Computed values

otherwise H-terminated Si(001)-(2×1), reaction GeH3C4H9(g) → GeH2C4H9* + H* (dissociative adsorption) at neighbouring atoms of two dimers in one row (bare Si and bare Si), lateral cell area of 2.36 nm² | r2SCAN+rVV10 | length of the new Ge-Si bond in the product: 2.39 Å | length of the new H-Si bond in the product: 1.49 Å